formula, symmetry, system, observed, theory, remark, result
Cs2SrH4, "I4/mmm, No. 139", -, -, WC, -, Debye temperature from elastic constants 204.3 K
Be2SnGeBi2As2, "C2, No. 5", -, -, r²SCAN, -, atomic volume 25 Å³/atom
MgGe3S2Se2, "R-3m, No. 166", -, -, HSE06, -, atomic volume 21 Å³/atom
TaWRu4Ag2, "C2/m, No. 12", -, -, r2SCAN+SOC, -, formation energy from the elements 0.2 eV per atom
Na2CdSTe, "P3m1, No. 156", -, -, MACE-MPA-0 (machine-learned potential), -, C44 10.70 GPa; Poisson's ratio νH in the Hill approximation 0.295; aggregate compressional wave velocity VP 3.201 km/s; aggregate shear-wave velocity VS 1.725 km/s; Debye temperature from elastic constants 189.8 K
Sc3AlN4, "C2/m, No. 12", biaxially strained by +0.75% in the (001) plane, -, B3LYP, -, calculated E_gap 1.8 eV
LaPtIn3, "I4mm, No. 107", -, -, MACE-MPA-0 (machine-learned potential), -, lowest zone-center optical phonon frequency (negative if imaginary) 37.43 cm^-1
carbon, "Fd-3m, No. 227", biaxially strained by -3% in the (110) plane, "unstrained C (diamond, Fd-3m): highest zone-centre phonon 1331 cm⁻¹ (Raman)", PBEsol, without LO-TO splitting, top zone-centre optical mode 1420 cm^-1
IrRu7, "Fm-3m, No. 225", in the IrPt7 lattice, -, PBEsol, -, calculated E_gap 0.0 eV
CoPt5Cu6, P-62m, -, -, r²SCAN, doubtful, atomic volume 13 Å³/atom
Cd5S3Te2, "I-4m2, No. 119", -, -, PET-MAD-S 1.6 (machine-learned potential), -, C44 21.68 GPa; Poisson's ratio νH in the Hill approximation 0.360; aggregate compressional wave velocity VP 3.658 km/s; aggregate shear-wave velocity VS 1.711 km/s; Debye temperature from elastic constants 186.7 K
ZrNbSn, "I4/mmm, No. 139", biaxially strained by +3% in the (110) plane, -, LDA, -, atomic volume 21 Å³/atom